Crystal, Symmetry, Case, Method, Remark, Result
amorphous In-Ga-Zn oxide (In:Ga:Zn = 1:4:1), -, "Ga atom (bonded to 4 O at 1.81 to 1.88 Å), defect-free, quenched sample 3", LAK on r2SCAN geometries, "such values missed their lab check; a learned potential made the glass; the sign means little, as η is near 1", gallium-71 quadrupolar coupling C_Q 14.9 MHz
2H-WS₂, "P6₃/mmc, No. 194", "Cl_S–Nb_W complex, 2H, expt. lattice, 0 charge state", r²SCAN, "such values missed their lab check, which had only other elements", "mean S 2p BE shift vs. defect-free bulk in the initial-state approximation (2 atoms 2.6 Å from the defect centre, lower-valued of 2 groups at this distance) -0.29 eV; initial-state ΔEB(S 2p) w.r.t. perfect crystal (one atom at r = 2.6 Å from defect center, higher-valued of 2 site types at this r) -0.22 eV; initial-state W 4f core-level binding-energy shift relative to the perfect crystal, averaged over 2 atoms 2.6 Å from the defect center 0.18 eV; mean S 2p BE shift vs. defect-free bulk in the initial-state approximation (2 atoms 3.4 Å from the defect centre, lower-valued of 2 groups at this distance) -0.29 eV; initial-state ΔEB(S 2p) w.r.t. perfect crystal (one atom at r = 3.4 Å from defect center, higher-valued of 2 site types at this r) 0.04 eV; initial-state W 4f core-level binding-energy shift relative to the perfect crystal, averaged over 2 atoms 3.4 Å from the defect center -0.08 eV"